First-principles data

Formula, Space group, System, Method, Remark, "Electron mass by G0W0, in the lightest direction [mₑ]", "Electron mass by G0W0, in the heaviest direction [mₑ]", Assured density-of-states mass of the electrons by G0W0 [mₑ], Complexity factor of the electrons by G0W0, Assured complexity factor of the electrons by G0W0, "Hole mass by G0W0, in the lightest direction [mₑ]"
Sr4Sm4Ga3AlO16, P-1, "start: r²SCAN, carriers: both", G₀W₀@r2SCAN, without spin-orbit coupling, 0.52, 0.92, 0.64, 1, 1, 0.83